Cd$_2$Hg$_2$ZnSe$_5$ (Cm, No. 8), +0.75% (001) biaxial strain; Stillinger-Weber (force field); E(ε) − E(0): 0.868 meV/atom; mean in-plane stress σ$_∥$ (positive = tensile): 0.684 GPa
CaTl2O2 (R-3m); rev-vdW-DF2 (remark: doubtful); electron band mass: 0.92 m_e
CsTl$_2$InCl$_6$ (R3, No. 146), keeping the CsK$_2$InCl$_6$ lattice; B3PW91; calculated min. direct gap: 5.024 eV
HfPt$_4$Se$_9$Te (P3m1, No. 156), +1.6% (0001) biaxial strain; rVV10; lowest optical phonon frequency at Γ (imaginary shown as negative): 17.57 cm-1